DFT results

Task: estimate the HSE06 result for Be substituting for Sn in LiNbO3-type ZnSnO3 (R3c) (1 in 8).
Answer: calculated largest gap near EF 2.120 eV, calculated energy separation between the highest filled and lowest empty states 1.090 eV, total spin magnetic moment of the cell 2 μ_B and maximum atom-resolved spin moment 0.462 μ_B
Experiment gives undoped ZnSnO3 (R3c) a band gap of 3.4 eV.

Task: estimate the HSE06 result for the (001) surface of ULiN2 (I41/amd) (film thickness 11.0 Å).
Answer: magnetic moment 0.2 μB per atom

Q: What does r²SCAN+SOC give for Sc_Ta in WTa (P4/nmm) (site fraction 1/16) (remark: doubtful: it includes the strain energy of another functional's geometry)?
A: The ΔE_sub is 1.3 eV.

Task: estimate the LDA result for Mo4NbSSe9 (Cm).
Answer: mean density of states in a window of roughly ±0.4 eV centred on EF 0.358 states/eV per atom

Q: What does r2SCAN give for P_N in AgRhBa2N (P4/mmm) (site fraction 1/6)?
A: The ΔE_sub is -0.2 eV.

Task: estimate the LDA result for RuTaBa2O6 (Fm-3m).
Answer: mean density of states in a window of roughly ±0.4 eV centred on EF 0.433 states/eV per atom, spin polarization near the Fermi level -8.24 % and maximum atom-resolved spin moment 0.172 μ_B

Q: What does PBEsol give for a (10-10)-oriented slab of InRuSc (slab thickness of about 11 Å, indexed in the ordered cell, In atoms nearest the surface replaced with Ge)?
A: The vacuum work function is 4.3 eV.

Q: What does HSE06 give for the (110) surface of IrRuMnNb (F-43m) (film thickness 6.5 Å) (remark: doubtful: it includes the strain energy of another functional's geometry)?
A: The surface formation energy is 2.7 J/m2.

Task: estimate the PET-OMAD-S (machine-learned potential) result for neutral Zn_Zr in Al3Zn3Zr2 (Pmmm) (relative to the pure elements, supercell of 32 atoms).
Answer: defect formation energy 2.7 eV

Q: What does r2SCAN give for the (001) surface of Co3NbTi2 (Imma) (film thickness 5.9 Å)?
A: The surface formation energy is 2.5 J/m2.

Q: What does r²SCAN+D3(BJ) give for neutral V_Se in NbZrSe2Te2 (P2/m) (relative to the pure elements, supercell of 24 atoms)?
A: The defect formation energy is 2.3 eV.

Task: estimate the PBEsol+SOC result for the (001) surface of PuSb (Fm-3m) (15.4 Å film).
Answer: vacuum work function 4.0 eV

Q: What does r2SCAN give for In7AlAs8 (Pmm2)?
A: The calculated largest gap near EF is 0.331 eV and the calculated energy separation between the highest filled and lowest empty states is 0.331 eV.

Task: estimate the r2SCAN result for neutral V_Sr in Pd2ZrSr (P4/mmm) (32 atoms/cell).
Answer: mean density of states in a window of roughly ±0.4 eV centred on EF 0.577 states/eV per atom

Task: estimate the SOGGA result for ZnRh3W2 (P4/mmm).
Answer: mean density of states in a window of roughly ±0.4 eV centred on EF 0.572 states/eV per atom

Task: estimate the PBEsol result for Bi_Si in SiP2O7 (silicon diphosphate) (P21/c) (site fraction 1/4) (remark: doubtful).
Answer: total spin magnetic moment of the cell 0.333 μ_B and maximum atom-resolved spin moment 0.057 μ_B